{"compound": "SrBa2PbTe4", "space_group": "P2/m", "method": "SevenNet-l3i5 (machine-learned potential)", "Hill-averaged shear modulus GH [GPa]": 14.34, "Young's modulus (Voigt–Reuss–Hill average) [GPa]": 36.96, "Poisson's ratio from the Hill-averaged bulk and shear moduli": 0.288, "isotropic aggregate VP [km/s]": 2.948, "aggregate shear-wave velocity VS [km/s]": 1.608, "Debye temperature from elastic constants [K]": 155.6}